Computed values

When Y6BiAs3S2 [C2/m] is calculated with r2SCAN, the mean ε2 over 800–2500 nm (interband only, no Drude term) is 2.9. We ran r2SCAN shifted to the HSE06 gap+SOC on SrPbSiO<sub>4</sub> [P2<sub>1</sub>2<sub>1</sub>2<sub>1</sub>] and found that its refractive index at 589 nm for light polarized along a is 2.01, its refractive index along the b axis at 589 nm is 1.99 and its n (E ∥ c, λ = 589 nm) is 2.04.